With r2SCAN ΔSCF on HSE06 geometries, we obtain for an N atom (bonded to 3 Ga at 1.87 to 2.00 Å and 1 Al at 1.94 Å; 3.2 Å from the defect's centre; 1.0 Å into the Al0.25Ga0.75N from the interface at the Ga face (0001) of GaN) at an N vacancy (charge +3; 1.6 Å into the GaN from the interface at the Ga face (0001) of GaN) in a stack of epitaxial Al$_{0.25}$Ga$_{0.75}$N constrained to the in-plane lattice of its GaN(0001) substrate (remark: atoms' shifts narrowly missed their lab check; one small model of the interface; the alloy is an ordered stand-in) a core-level N 1s binding-energy shift (relative to the same atom without the defect) of 1.32 eV. With HSE06 (partly with r2SCAN force constants) + T-matrix, we obtain for a substitutional In impurity at the B site in zinc-blende boron phosphide (F-43m) (uncharged) (remark: not checked against measurements; from a small supercell, whose images affect the defect strongly) a lowest resonant phonon-scattering frequency (sharp or broad, from the scattering phase shifts) of 3.4 THz.